Calculated properties

The reaction SiMe3(NMe2) → C5H14NSi* + H* (by C-H scission; SiMe3(NMe2) = (dimethylamino)trimethylsilane) on bare Cu(110) surface (supercell area 1.08 nm², p_gas = 10 Pa) was studied in transition-state theory on optB88-vdW//r²SCAN+rVV10 (remark: r2SCAN+rVV10 missed its lab check on sticking probabilities; assumes that the H is carried off), where its log10 of the net rate per site in s⁻¹, ignoring competing reactions (150 °C) equals -2.3, its log10 of the net rate per site in s⁻¹, ignoring competing reactions (250 °C) equals -2.3, its log10 of the net rate per site in s⁻¹, ignoring competing reactions (350 °C) equals -2.2 and its log10 of the net rate per site in s⁻¹, ignoring competing reactions (450 °C) equals -2.1.
a 6-atom Ir cluster on bare TiN(111), ending in Ti (unreacted with the surface) was studied in r²SCAN+rVV10 (remark: this method missed its lab check; a larger cell may hold a lower, longer shape; the slab's magnetism may be an artefact), where its energy of the heaped or upright form less the flat-lying form equals 4.03 eV.
Within CCSD(T)//ωB97X-D3(BJ), the gas-phase dissociative electron attachment e⁻ + MoCpBr → MoBr⁻ + Cp (remark: not checked against measurements) is found to have a thermochemical threshold energy at 0 K of 2.63 eV.
the gas-phase reaction AlHI2 → AlI + HI was studied in RPBE//PBE0-D3(BJ) (remark: the same calculation in ωB97M-V missed its lab check), where its reaction enthalpy at 298 K equals 174.2 kJ/mol.
Within DFT (r2SCAN), an In atom (bonded to 5 O; 3.83 Å from the defect) at interstitial H (charge +1; as a hydroxyl; nearest metals In at 2.5 Å, In at 2.7 Å, In at 2.8 Å, Zn at 2.8 Å and In at 2.9 Å) in amorphous mixed oxide of indium, gallium and zinc in the atomic proportions 2:1:2 (remark: not checked against measurements; a learned potential made the glass; includes a lasting rearrangement of the glass; without the cell's charged background, about 0.2 eV higher per unit of positive charge; with the core hole its sign may differ) is found to have an initial-state In 1s binding-energy shift (relative to its element's mean in the defect-free film) of -0.22 eV and an initial-state In 1s binding-energy shift (relative to the same atom without the defect) of 0.04 eV.
Within rev-vdW-DF2, solid Al(iPr-guan)2H (molecular solid, space group: P21/c, formula units per primitive cell: 4) (remark: this method missed its lab check on differences between like compounds; this functional's sublimation energies depend on the pseudopotentials) is found to have a static sublimation energy (no vibrations) of 135.4 kJ/mol, a sublimation enthalpy at 298 K (estimated as the static energy minus 2RT) of 130.4 kJ/mol, an energy to separate the crystal into unrelaxed molecules of 143.9 kJ/mol and an energy change of a free molecule on relaxing from its shape in the crystal of -8.5 kJ/mol.
Within hybrid DFT (HSE06), the Bi_Ti defect in rutile TiO2 (remark: this method missed its lab check) is found to have a highest stable charge of 1 e and a lowest stable charge of -1 e.
Within scalar-relativistic ωB97M-V, a neutral Y atom interacting with a neutral Mo atom in vacuum (energy: CM frame, scattering: classical, potential: repulsive part, state: lowest found) (remark: not checked against measurements) is found to have a momentum-transfer cross section (at 100 eV) of 4.64 Å², a momentum-transfer cross section (at 300 eV) of 3.04 Å², a momentum-transfer cross section (at 1000 eV) of 1.69 Å² and a momentum-transfer cross section (at 3000 eV) of 0.879 Å².
Within DFT (LDA), a bilayer of PtSSe (S-Pt-Se from the bottom) on H-MoTe2 in AbA BcA stacking (registry given bottom first, anions in caps, strained to a shared lattice constant a) (remark: not checked against measurements) is found to have an interlayer spacing between the facing atomic planes of 2.782 Å, an electrostatic potential step (vacuum above minus below) of 75.8 mV, an interlayer shear mode of rigid layers of 25.0 cm-1 and an interlayer breathing mode of rigid layers of 31.4 cm-1.
the CO/Si0.5Ge0.5(100) adsorption system, clean p(2×2) substrate with buckled dimers (associative (non-dissociative) adsorption at 0.82 nm⁻²) was studied in r²SCAN+rVV10 (remark: one random arrangement of the alloy), where its net Bader charge on the adsorbate equals -0.46 e and its vacuum level shift on adsorption equals -0.07 eV.
The reaction [C4H9S]* + MoCp2H2 → H* + [C4H9S]MoH(C5H5)2* (MoCp2H2 = bis(cyclopentadienyl)dihydridomolybdenum) at a full inhibitor layer of butanethiol (bound by BuSH → C4H9S* + ½ H2; 5.9 per nm²), less one molecule per cell, on bare Mo(110) surface (supercell area 1.54 nm², p_gas = 10 Pa) was studied in transition-state theory on optB88-vdW//r²SCAN+rVV10 (remark: not checked against measurements; from a constrained structure, not a true saddle; the top may be a constrained point on the way into the layer; with estimated vibrations), where its Arrhenius activation energy of the reaction from the adsorbed state (250 °C) equals 0.98 eV, its log10 of the rate constant of the reaction from the adsorbed state in s⁻¹ (250 °C) equals 2.6, its log10 of the reverse rate constant in s⁻¹ (250 °C) equals 6.4 and its log10 of the forward rate per site in s⁻¹, ignoring the reverse reaction (250 °C) equals -4.4.
Within hybrid DFT (HSE06), the Cu_i defect in alpha-Al2O3 (No. 167) (charge 0, spin 1/2, about C1 symmetry, nucleus: O with 4 Al at 1.87 to 2.00 Å, 1.89 Å from the atom with the most spin) (remark: this charge is never the stable one) is found to have an isotropic ¹⁷O hyperfine coupling a of -30.6 MHz, an axial ¹⁷O hyperfine coupling b (A∥ = a + 2b) of -2.31 MHz, a quadrupole coupling eQVzz/h of ¹⁷O of 2.85 MHz, a field-gradient asymmetry η of 0.24, a net spin on the atom (in its Voronoi cell) of 0.017 electrons and a net s spin on the atom (in its PAW sphere) of 0.003 electrons.
gas-phase CHFCl2 fragmenting into CHCl2 and atomic fluorine was studied in B2GP-PLYP-D3(BJ)//ωB97X-D3(BJ) (remark: not checked against measurements), where its bond dissociation energy at 0 K equals 4.53 eV.
Within PW6B95-D3(BJ)//ωB97X-D3(BJ), the gas-phase abstraction Ir(EtCp)(chd) + H → Ir(cyclo[C(CHCH3)CHCHCHCH])(chd) + H2 (chd: 1,3-cyclohexadiene) (remark: the same calculation in ωB97M-V missed its lab check on activation energies) is found to have an activation enthalpy at 298 K (from separated reactants, doublet path) of 13.1 kJ/mol.
the gas-phase dissociation ZrCl2Br2 → ZrCl2Br + Br was studied in r²SCAN-D4//ωB97X-D3(BJ) (remark: not checked against measurements), where its bond dissociation energy at 0 K equals 4.29 eV.
one Au atom on free-standing monolayer 1H-TaS2 with one S vacancy in the upper face was studied in rev-vdW-DF2 (remark: not checked against measurements), where its barrier to pass through the sheet from where it lands (from above) equals 4.15 eV and its barrier to pass through the sheet from where it lands (from below) equals 4.15 eV.